Calculated properties

Formula & Case & Theory & Remark & Result \\
\hline
clean Si$_{0.5}$Ge$_{0.5}$(001)-(2×1) at the in-plane lattice constant of Si (−2.0% strain) & reaction SiH3CH3(g) → SiH2CH3* + H* (dissociative adsorption) at the two atoms of one dimer (bare Si and bare Si), 2.36 nm² supercell & r²SCAN+rVV10 & not checked against measurements; one random arrangement of the alloy & adsorption energy before reaction (negative if bound) -0.52 eV; reaction energy (from the separated reactants to the product) -2.30 eV \\
bare Ge(100), with buckled dimers (p(2×2)) & reaction SiMe3(NMe2) → SiMe3* + NMe2* (dissociative adsorption), 1.28 nm² supercell & HSE06-D3(BJ)//r²SCAN+rVV10 & not checked against measurements & adsorption energy before reaction (negative if bound) -1.54 eV; reaction energy (from the separated reactants to the product) -1.62 eV \\
(100) HfF$_4$ & ligand transfer F* + BCl3 → Cl* + BFCl2, which hands Cl to a top Hf atom (originally bonded to 6 F), 1.52 nm² supercell & r²SCAN+rVV10 & not checked against measurements & adsorption energy before reaction (negative if bound) -0.60 eV; reaction energy (from the separated reactants to the separated products) -0.37 eV; reaction energy (from the separated reactants to the adsorbed products, before desorption) -0.65 eV; desorption energy of the gaseous product 0.28 eV \\
Si(110), with one H on each top Si atom & etch step (*Si)(*SiH)2SiCl + HCl(g) → (*SiH)2SiCl2 + *SiH (HCl breaking the Si-Si back bond), 1.25 nm² cell & r²SCAN+rVV10 & not checked against measurements & adsorption energy before reaction (negative if bound) -0.17 eV; reaction energy (from the separated reactants to the product) -0.46 eV \\
hydrogen-terminated 4H-SiC(0001) with one Si-H bond per top-layer Si atom & etch step (*C)3SiH + CF3(g) → (*C)3Si• + CHF3(g) (CF3• taking H), cell area 0.98 nm² & HSE06-D3(BJ)//r²SCAN+rVV10 with a CCSD(T) cluster correction & not checked against measurements; on the hexagonally stacked one of this polytype's two terraces & adsorption energy before reaction (negative if bound) -0.14 eV; reaction energy (from the separated reactants to the separated products) -0.71 eV; reaction energy (from the separated reactants to the adsorbed products, before desorption) -0.84 eV; desorption energy of the gaseous product 0.13 eV \\
bare GaN(10-10) surface & reaction NH3(g) → NH2* + H* (dissociative adsorption; NH2 goes to the Ga atom and H to the N atom) at two top atoms that surface each other across a trough (bare Ga and bare N), 1.32 nm² supercell & RPBE//r²SCAN+rVV10 & not checked against measurements & adsorption energy before reaction (negative if bound) -1.04 eV; reaction energy (from the separated reactants to the product) -1.09 eV \\
α-cristobalite SiO$_2$(101) surface with 4.9 single silanol groups/nm² & reaction O-H* + AlMe2(OiPr) → O-AlMe2* + iPrOH (first ligand exchange), cell area 1.63 nm² & HSE06-D3(BJ)//r²SCAN+rVV10 & not checked against measurements & adsorption energy before reaction (negative if bound) -1.61 eV; reaction energy (from the separated reactants to the separated products) -0.86 eV; reaction energy (from the separated reactants to the separated products, at the best site found) -1.16 eV; reaction energy (from the separated reactants to the adsorbed products, before desorption) -2.17 eV; desorption energy of the gaseous product 1.31 eV \\
clean m-HfO$_2$(001) & etch step COF2(g) → COF (on 1 Hf and 1 O) + F (on 2 Hf) (COF2 breaking its C-F bond), 1.06 nm² supercell & RPBE//r²SCAN+rVV10 & not checked against measurements; the surface is metastable, as it has a lower form & adsorption energy before reaction (negative if bound) -0.01 eV; reaction energy (from the separated reactants to the product) -2.20 eV \\
bare alpha-MoO$_3$(010) & ligand transfer O* + NbF5 → O-NbF4* + F*, which hands F to a top Mo atom (originally bonded to 6 O), 1.29 nm² supercell & HSE06-D3(BJ)//r²SCAN+rVV10 & not checked against measurements; the slab may be too thin & adsorption energy before reaction (negative if bound) -0.61 eV; reaction energy (from the separated reactants to the product) 0.24 eV; reaction energy (from the separated reactants to the product, at the best site found) -0.11 eV \\
bare monoclinic WO3(001) & etch step HCl(g) → Cl (on 1 W) + H (on 1 O) (HCl splitting its H-Cl bond, starting over W and O), 1.08 nm² cell & ωB97M-V//r²SCAN+rVV10 & not checked against measurements & adsorption energy before reaction (negative if bound) -0.53 eV; reaction energy (from the separated reactants to the product) -0.44 eV \\
otherwise H-covered Si0.25Ge0.75(001)-2×1 & reaction SiHCl3(g) → SiHCl2* + Cl* (dissociative adsorption) at the two atoms of one dimer (bare Si and bare Si), 2.51 nm² cell & r²SCAN+rVV10 & not checked against measurements; one random arrangement of the alloy & adsorption energy before reaction (negative if bound) -0.39 eV; reaction energy (from the separated reactants to the product) -2.38 eV \\